According to r2SCAN, RbTlPbO3 (P21/m) has a nearest neighbours (Tl–O) of 2.23 Å, a nearest neighbours (Pb–O) of 2.24 Å and a nearest neighbours (Rb–O) of 2.87 Å.
At the r2SCAN level, MoPd2Pt3 (Cmmm) shows a plasma frequency of 4.25 eV, a rms Fermi velocity of 3.74 ×10⁵ m/s, a resistivity times mean free path of 11.3 ×10⁻¹⁶ Ω m², a lowest plasma frequency of 3.42 eV, a highest plasma frequency of 4.62 eV and a resistivity times mean free path along best axis of 9.79 ×10⁻¹⁶ Ω m².
At the r2SCAN+rVV10 level, Ba₂Bi₃In₂ (C2/m, no. 12) shows a states at the Fermi level of 0.19 per eV per atom.
According to r2SCAN, GaMg₂Pd (P6₃/mmc, no. 194) has a field gradient Vzz (Mg) of -0.44 ×10²¹ V/m², a field gradient's asymmetry (Mg) of 0.00, a quadrupole coupling size (Mg) of 2.14 MHz, a highest NQR line (Mg) of 0.641 MHz, a field gradient Vzz (Ga) of 13.2 ×10²¹ V/m² and a field gradient's asymmetry (Ga) of 0.00.
At the GW (G0W0 from r2SCAN) level, AgAsCaO₄ (Cmcm, no. 63) shows a quasiparticle weight at valence top of 0.78 and a quasiparticle weight at conduction bottom of 0.84.
At the r2SCAN level, Ba₂InZn₅ (Cmcm, no. 63) shows a permittivity at 633 nm (ε1) of -8.6 and a permittivity at 633 nm (ε2) of 11.
According to r2SCAN, BaFe₂Ga₃ (Cmcm, no. 63) has a plasma frequency of 1.80 eV, a rms Fermi velocity of 2.04 ×10⁵ m/s, a resistivity times mean free path of 33.4 ×10⁻¹⁶ Ω m², a lowest plasma frequency of 1.47 eV, a highest plasma frequency of 2.30 eV and a resistivity times mean free path along best axis of 21.1 ×10⁻¹⁶ Ω m².
According to HSE06, TeSeBr (Cmcm) has a computed band gap with spin-orbit coupling of 0.00 eV.
At the r2SCAN+rVV10 level, BiPtTe (Pmn2₁, no. 31) shows a plasma frequency of 4.52 eV, a rms Fermi velocity of 6.28 ×10⁵ m/s, a resistivity times mean free path of 16.2 ×10⁻¹⁶ Ω m², a lowest plasma frequency of 4.24 eV, a highest plasma frequency of 4.95 eV and a resistivity times mean free path along best axis of 13.9 ×10⁻¹⁶ Ω m².
At the r2SCAN shifted to the HSE06 gap level, NdGeBO5 (P21/c) (remark: 4f levels left out) shows an onset of direct absorption at 1 per μm of 6.54 eV, a computed onset above band gap of 0.39 eV, an onset of direct absorption at 10 per μm of 7.09 eV, a direct absorption at 589 nm of 0.00 per μm and an efficiency of an ideal solar cell 0.5 μm thick by direct absorption of 0.0 %.
At the r2SCAN level, CaMgRh (P-62m, no. 189) shows a states at the Fermi level per eV per atom of its element (Ca 3d) of 0.28 and a states at the Fermi level per eV per atom of its element (Rh 4d) of 0.34.
According to r2SCAN+rVV10, La6CTe5 (C2/m) has a mean Bader charge (La) of 1.51 e, a mean Bader charge (C) of -2.19 e and a mean Bader charge (Te) of -1.37 e.
At the r2SCAN level, InPdSn (F-43m, no. 216) shows a states at the Fermi level of 0.33 per eV per atom.
At the r2SCAN+rVV10 shifted to the HSE06 gap level, C₁₂H₁₂N₁₀NiO₄S₂ (P-1, no. 2) shows a refractive index at long wavelengths of 1.80, an electronic permittivity of 3.24, a refractive index at 589 nm of 1.85, a birefringence at long wavelengths of 0.551, a birefringence at 589 nm of 0.612 and a Abbe number of 23.
At the r2SCAN level, BaPdPt (Imma) shows a resistivity times mean free path along worst axis of 67.2 ×10⁻¹⁶ Ω m².
According to r2SCAN+rVV10, Bi₂Cs₂S₅Zn (Pnma, no. 62) has a mean Bader basin volume (Cs) of 37.6 Å³, a mean Bader basin volume (Bi) of 22.2 Å³, a mean Bader basin volume (Zn) of 13.3 Å³ and a mean Bader basin volume (S) of 31.7 Å³.